Computed values

Within LAK on r2SCAN geometries, a Ga atom (with a share of the trapped electrons; neighbours O at 1.92, 1.94 and 1.94 Å; nearest metal Zn at 2.48 Å; 3.1 Å from the defect) at interstitial H (charge -1; as a hydroxyl; nearest metals Ga at 2.4 Å, Ga at 2.5 Å, Zn at 2.8 Å, Ga at 2.9 Å and Ga at 3.1 Å) in amorphous InGaZnO4 (remark: such values missed their lab check; a learned potential made the glass; metals trap two of the electrons, and in HSE06 such forms are almost never as stable as charge +1) is found to have a quadrupole coupling C_Q of ⁷¹Ga of -27.8 MHz and a field-gradient asymmetry η of 0.07.
the reaction Ir(MeCp)(chd)(g) + 24 H2O(g) → Ir(s) + 12 CO2(g) + 63/2 H2(g) (chd: 1,3-cyclohexadiene) was studied in r2SCAN+rVV10//rev-vdW-DF2 (remark: this method missed its lab check, putting depositions too far uphill), where its electronic reaction energy equals 12.70 eV, its reaction free energy with each gas at 1 bar (200 °C) equals -2.27 eV, its reaction free energy with each gas at 1 bar (300 °C) equals -4.23 eV and its reaction free energy with each gas at 1 bar (400 °C) equals -6.28 eV.
Within HSE06-D3(BJ)//r2SCAN+rVV10, the etch step (*Si)2(*SiCl)GeCl + HCl(g) → (*Si)(*SiCl)GeCl2 + *SiH (HCl breaking the Ge-Si back bond; Ge in place of the reacting Si atom) on Si(100)-(2×1), with one Cl on each dimer atom (1.18 nm² cell) (remark: r2SCAN+rVV10 missed its lab check on barriers; a lower path may exist) is found to have an activation barrier (from the adsorbed state) of 1.77 eV, a transition-state energy (relative to the separated reactants) of 1.59 eV, a reverse barrier of 1.08 eV and an overall barrier (largest rise from any state to a later one) of 1.77 eV.
Within DFT-r2SCAN, ZnO (P63mc) with Ga on 2.08% of the Zn sites (8.8×10²⁰ cm⁻³) (periodic array of neutral dopants, at the undoped r2SCAN lattice, no spin-orbit coupling) (remark: not checked against measurements) is found to have a band velocity relative to the undoped band's (corrected for the array's band folding, at the Fermi surface) of 1, a spectral weight kept by the unfolded band (at the Fermi surface) of 99 %, a share of the band on Ga (at the Fermi surface) of 1.5 % and a share of the band on the replaced atom before doping (at the Fermi surface) of 0.9 %.
The reaction Hf(dmae)* + Hdmae(g) → Hf(dmae)2* + H* (on O) (dmae = 2-dimethylaminoethoxide) at a top Hf atom (originally bonded to 6 O) on clean m-HfO2(-111) (lateral cell area of 1.31 nm²) was studied in ωB97M-V//r2SCAN+rVV10 (remark: not checked against measurements; a state may be metastable; crowded by its periodic images), where its reaction energy of the ligand's uptake equals -2.18 eV.
Within BEEF-vdW on rescaled rev-vdW-DF2 geometries, Al occupying a single Ru vacancy in CsCl-type RuSi, 2.2 Å below the mixed Ru–Si termination of the (110) surface (remark: the same calculation in rev-vdW-DF2 missed its lab check on pure metals) is found to have a substitution energy (Al taken from solid Al, Ru returned to solid Ru) of 1.63 eV and a segregation energy (from the like site 4.2 Å deep, negative if this site is favored) of -0.72 eV.
The reaction Al(Me2amd)* + 2 F* → AlF2(Me2amd)(g) (Me2amd = N,N'-dimethylacetamidinate) at the added Al atom (originally bonded to 5 F) on (01-12) face of α-AlF3 after addition of one AlF3 formula unit (lateral cell area of 1.92 nm²) was studied in ωB97M-V//r2SCAN+rVV10 (remark: not checked against measurements; a state may be metastable), where its desorption energy of the etch product equals 2.99 eV.
Within rev-vdW-DF2//r2SCAN+rVV10, the reaction O-H* + MoO2Cl2 → O-MoO2Cl* + HCl (first ligand exchange) on Ge(100)-2×1 covered by OH and H (one each per dimer), same-side OH arrangement along the dimer row (1.28 nm² slab cell) (remark: r2SCAN+rVV10 missed its lab check on barriers) is found to have an activation barrier (from the adsorbed state) of 0.67 eV, a transition-state energy (relative to the separated reactants) of -0.37 eV, a reverse barrier (from the adsorbed products) of 0.18 eV and an overall barrier (largest rise from any state to a later one, desorption included) of 0.71 eV.